Simulation summary

At the r2SCAN meta-GGA level, Pu₂Zn₁₇ in R3̄m shows a density of states at the Fermi level with spin-orbit coupling of 0.41 per eV per atom. According to r2SCAN meta-GGA, HfPd₈Sn₂ in C2/m has a real part of the dielectric function at 633 nm of 0.70 and an Im(ε) at 633 nm of 20. At the r2SCAN+rVV10 level, Ba2Rh3PdBi4 in P-4m2 shows a density of 10.1 g cm⁻³. At the r2SCAN+rVV10 level, Cs₂AgLuBr₆ in Fm3̄m shows an electron effective mass m* of 0.29 m_e. According to r2SCAN meta-GGA, NbPd₅As in P4/mmm has a spontaneous magnetization of 0.053 T and a spin polarization ratio at the Fermi level of 39 %. According to r2SCAN meta-GGA, Ca₃Pd₂Ag in P4/mmm has a formation energy per atom of -0.55 eV per atom. According to r2SCAN+U, BaMgCrF₇ in P2₁/c has a Ba 5p PDOS per atom integrated over occupied states of 6.0, an occupied Ba 5p band centre relative to the VBM of -10.00 eV, a Cr 3d PDOS per atom integrated over occupied states of 3.9, an occupied Cr 3d band centre relative to the VBM of -1.97 eV, a F 2p PDOS per atom integrated over occupied states of 5.7 and an occupied F 2p band centre relative to the VBM of -3.38 eV. At the r2SCAN meta-GGA level, Ti₃NbSn₂C₂ in P3m1 shows a real part of the dielectric function at 633 nm of 4.8 and an Im(ε) at 633 nm of 15.